Calculated properties

According to r2SCAN+SOC, Li₅AgCu₄ (Cmmm) has a N(E) within ~0.4 eV of EF of 0.301 states/eV per atom.
At the DFT (LDA) level, NbW (Cmmm) (at 7.5 GPa) shows a N(E) within ~0.2 eV of EF of 0.580 states/eV per atom and a ⟨vF⟩ of 8.028 10⁵ m/s.
According to DFT-HSE06, SrCd₂Bi₂ (P3̄m1) has a bulk modulus of 36 GPa.
According to DFT-HSE06, AlRh (Cmmm) has a theoretical band gap of 0.00 eV.
At the MACE-MPA-0+D3(BJ) (machine-learned potential) level, Bi₃AsSe₆ (R3m) shows a modulus of rigidity (Hill average) of 17.66 GPa, a modulus of elasticity (Hill average) of 46.39 GPa, an elastic tensor component C11 of 78.29 GPa, an elastic tensor component C12 of 31.94 GPa, an elastic tensor component C13 of 29.70 GPa and an elastic tensor component C33 of 47.09 GPa.
At the SevenNet-0 (machine-learned potential) level, MgYNO (Pmc2₁) shows a formation energy from the elements of -2.08 eV atom⁻¹.
At the DFT-PBEsol level, InAlPSb (R3m) shows a cell volume per atom of 27.1 Å3/atom.
According to TASK, Li₂Al₂SSe₃ (C2) has an effective mass of electrons of 0.41 m_0.
According to DFT-PBEsol, Ba₂SrSeO₆ (Fm3̄m) has a cell volume per atom of 14.5 Å3/atom.
At the r2SCAN+D3(BJ) level, MgCu₂SiS₂TeSe (P1) (remark: doubtful) shows a hole conductivity effective mass (directional harmonic mean) of 0.612 m_0.
According to DFT-r2SCAN, In4GeS3 (I4/mmm) (remark: without LO-TO splitting) has an ω_max(Γ) of 213 cm^-1.
According to DFT-HSE06, WMoSSe₃ (Pmn2₁) has a theoretical minimum direct energy gap of 1.726 eV.
According to mBEEF, OsRuSe₄ (P2₁/c) (remark: doubtful: it includes the strain energy of another functional's geometry) has a ΔE_mix vs. Pa3̄ RuSe₂ and Pa3̄ OsSe₂ of -1.397 meV per atom.
At the DFT-r2SCAN level, Li2MgHgF6 (R3) shows an a of 5.228 angstrom, a unit cell dimension c of 14.03 angstrom, a density ρ of 5.290 g/cm^3, a mean nearest-neighbour distance of 1.964 angstrom, a shortest bond length from Hg to its first coordination sphere of 2.227 angstrom and a longest Hg bond length in the first coordination shell of 2.411 angstrom.
According to PBEsol+DMFT, TiPt₂ (I4/mmm) (on the lattice of HfPt2) has a maximum long-time d-shell magnetic moment in the paramagnetic phase of 0.135 μB, a largest unscreened (instantaneous) d-shell local moment of 1.535 μB and a quasi-particle mass in units of the bare band mass of 1.099.
At the r2SCAN+SOC level, ordered Hf₀.₅Ti₀.₅N (Pmmn) (remark: doubtful: it includes the strain energy of another functional's geometry) shows a formation energy from the elements of -1.90 eV atom⁻¹.
According to M08-SO, Na₃GaP₂O₈ (C2/m) has a theoretical band gap of 9.16 eV.
At the DFT-r2SCAN level, AlHf₄N₄ (I4/m) (at 8 GPa) shows a lowest zone-centre optic mode frequency (negative when imaginary) of 121.1 cm^-1.
According to r2SCAN+D3(BJ), SrCaZn (P4/nmm) has a cell volume per atom of 33.9 Å3/atom.
According to DFT-HSE06, Sc₂InGa₃N₆ (Pm) has a theoretical band gap of 1.64 eV.
According to DFT-PBEsol, AlInGa₄P₂As₄ (C222) has a theoretical band gap of 0.85 eV.
At the MACE-MPA-0 (machine-learned potential) level, Ca₃Ag (P6̄m2) shows a formation energy from the elements of -0.09 eV atom⁻¹.
According to DFT-r2SCAN, YGa3N4 (I-42m) has a cell volume per atom of 12.9 Å3/atom.
According to DFT-PBEsol, ZrNbGe₂Sb₂ (P4mm) (-3% biaxial strain in the (001) plane) has a theoretical band gap of 0.00 eV.